{"formula": "AsIMg2", "sg": "R3m, #160", "xc": "vdW-DF", "compression modulus [GPa]": 23}